Computed values

Task: estimate the r²SCAN-D4//ωB97X-D3(BJ) result for the gas-phase dissociative electron attachment e⁻ + SiH(NHMe) → Si(NHMe)⁻ + H (remark: not checked against measurements; a ground state's spin is unsure).
Answer: thermochemical reaction threshold ΔE(0 K) 2.87 eV